Calculated properties

Within SG4, AuBaSeF in No. 129 is found to have a minimum optical phonon frequency ω_min at the Γ point (imaginary modes negative) of -51.64 cm⁻¹.
Within GGA-PBEsol, Ti2HfScP2 in No. 107 is found to have a C33 of 306.3 GPa, a C44 of 99.70 GPa, a ħω_p (directional average) of 3.780 eV, an in-plane Drude plasma frequency of 4.240 eV, an intraband plasma energy for polarisation parallel to the c axis of 2.628 eV and a bulk resistivity × MFP, directional mean of 12.56 10⁻¹⁶ Ω m².